HLE17 predicts that LaCo (P6₃/mmc) (+1% biaxial strain in the (0001) plane) (remark: doubtful) has a magnetic moment of 0.11 μB per atom.
OFR2 predicts that bcc iron (Im-3m) has a magnetic moment of 2.15 μB per atom. Experimentally, it has a saturation moment per atom of 2.22 μB (from saturation magnetisation).